Simulation summary

r2SCAN run on MnPtZn4 [P21/m] finished: formation energy from the elements = -0.31 eV per atom